Computed values

SiO2 on Si0.5Ge0.5(001) strained to Si, Si atom (bonded to 3 O at 1.61 to 1.64 Å and 1 Si at 2.41 Å; 1.2 Å from the defect's centre; 3.3 Å into the amorphous SiO2 from the interface) at an O vacancy (charge 0; 2.7 Å into the amorphous SiO2 from the interface) in a stack by HSE06 (remark: one small model of the interface; the alloy is an ordered stand-in) => q_IAO(Si) in the ground state 1.40 e
SiO2/4H-SiC(11-20) stack, Si atom (bonded to 3 O at 1.62 to 1.64 Å and 1 Si at 2.52 Å; 1.4 Å from the defect's centre; 3.1 Å into the amorphous SiO2 from the interface) at an O vacancy (charge 0; 2.2 Å into the amorphous SiO2 from the interface) in a stack by HSE06 (remark: one small model of the interface) => q_IAO(Si) in the ground state 1.44 e
(100)-oriented orthorhombic Hf0.5Zr0.5O2 on amorphous SiO2, Si atom (bonded to 2 O at 1.65 to 1.74 Å, 1 Hf at 2.60 Å and 1 Zr at 2.76 Å; 1.0 Å from the defect's centre; 0.1 Å into the amorphous SiO2 from the interface) at an O vacancy (charge -2; 0.4 Å into the orthorhombic Hf0.5Zr0.5O2 from the interface) in a stack by HSE06 (remark: one small model of the interface; the alloy is an ordered stand-in) => q_IAO(Si) in the ground state 0.50 e
SiO2 on Si(001), Si atom (bonded to 1 H at 1.60 Å and 3 Si at 2.32 to 2.35 Å; bonded to the added H; 6.2 Å into the Si from the interface) at interstitial H (charge +1; 7.0 Å into the Si from the interface) in a stack by HSE06 (remark: one small model of the interface) => q_IAO(Si) in the ground state 0.22 e
HfO2 with an interfacial layer of SiO2 on Si0.75Ge0.25(001) strained to match silicon, Si atom (bonded to 3 Si at 2.37 to 2.38 Å; 2.1 Å from the defect's centre; 7.4 Å into the Si0.75Ge0.25 from the Si0.75Ge0.25/SiO2 interface at the channel's lower face) at a Si vacancy (charge -2; 7.3 Å into the Si0.75Ge0.25 from the Si0.75Ge0.25/SiO2 interface at the channel's upper face) in a stack by HSE06 (remark: one small model of the interface; the alloy is an ordered stand-in; an unsure alignment) => q_IAO(Si) in the ground state -0.24 e
Si3N4 on the polar faces of Al0.25Ga0.75N, Si atom (bonded to 3 N at 1.70 to 1.77 Å and 1 Se at 2.30 Å; bonded to the added Se; 2.1 Å into the amorphous Si3N4 from the interface at the metal face (0001) of Al0.25Ga0.75N) at an N dangling bond (backed by two Si and one Al) with Se in place of the N (charge +2; 1.4 Å into the amorphous Si3N4 from the interface at the metal face (0001) of Al0.25Ga0.75N) in a stack by HSE06 (remark: one small model of the interface; includes a wider rearrangement of the stack; its carriers may lie in a trap of the stack's own; a bond of the stack has broken) => q_IAO(Si) in the ground state 1.32 e